Computed values

Crystal; Symmetry; Case; Theory; Result
La2W3O12; C2/c; (010) surface; r2SCAN; "IE (semilocal DFT) 7.79 eV; depth of the conduction band minimum below the vacuum level in semilocal DFT 3.51 eV"
(011)-oriented Sc₃Fe₄Ge₄ surface; Immm; slab: large; learned potential, on a structure that it relaxed and DFT didn't; MLIP adsorption energy of N (MLIP-relaxed structure, no DFT relaxation) -0.71 eV
LaAuZnAs₂; P3m1; -; r2SCAN+rVV10; "ρ_calc 8.16 g/cm³; energy relative to the most stable decomposition products 48 meV/atom; cohesive energy E_c 3.97 eV atom⁻¹; DOS at the Fermi level 0.03 per eV per atom"
BiThTe; P4/nmm; -; r2SCAN; net spin moment 0.00 μB per atom
La₃₂SbN₃₁; Pm3̄m; -; r2SCAN; formation energy -1.47 eV atom⁻¹
LaPd₂Sb₂; P4/nmm; neutral V_Sb, Sb-rich chemical potentials; r2SCAN; formation enthalpy 1.07 eV
FeB-type EuCu; -; -; r2SCAN+rVV10; "maximum local moment m_max 6.85 Bohr magnetons; saturation magnetization 1.78 T; spin polarization ratio at the Fermi energy (absolute value) 29 %; ferromagnetic stabilization energy relative to the lowest competing magnetic order 20 meV per magnetic atom"
Cu₂GaAlSe₂S₂; C2; -; r2SCAN; formation energy -0.74 eV atom⁻¹